Calculations on a Zn atom (bonded to 4 O at 1.90 to 2.06 Å) in a-InGaZnO (In:Ga:Zn = 1:1:4) (defect-free, melt-quenched sample 3) with r2SCAN meta-GGA (remark: such values missed their lab check; a learned potential made the glass; the sign means little, as η is near 1) yield a ⁶⁷Zn quadrupole coupling C_Q (eQV_zz/h) of -14.5 MHz and an asymmetry ηQ of the quadrupole coupling tensor of 0.96.

With r2SCAN+rVV10, we obtain for ZrCp(NMe2)3 adsorbed on bare Ru(0001) (intact molecule, surface coverage 0.99 nm^-2) (remark: this method missed its lab check) an adsorption energy (negative if bound) of -3.74 eV.

Calculations on an N atom (bonded to N, and to Ir of the surface) of intact adsorbed N2O on p(2×2)-O/Ir(111) (0.25 ML, fcc hollow) (coverage 0.98 × 10¹⁴ cm⁻²) with r2SCAN on r2SCAN+rVV10 geometries (remark: at best metastable, as a reacted form is lower) yield an initial-state Bader charge of N (no core hole) of 0.18 e, a final-state Bader charge of N, including the core-hole charge of -0.51 e and an increase in the adsorbate's Bader electron population with the core hole (an overestimate of the charge transfer) of 0.78.

Calculations on a two-atom system of uncharged He and Ne in free space (lowest state identified, spin-unrestricted SCF) with scalar-relativistic r2SCAN yield a difference between the numbers of majority- and minority-spin electrons at 0.25 Å of 0.00, a difference between the numbers of majority- and minority-spin electrons at 0.3 Å of 0.00, a difference between the numbers of majority- and minority-spin electrons at 0.35 Å of 0.00, a difference between the numbers of majority- and minority-spin electrons at 0.4 Å of 0.00, a difference between the numbers of majority- and minority-spin electrons at 0.45 Å of 0.00 and a difference between the numbers of majority- and minority-spin electrons at 0.5 Å of 0.00.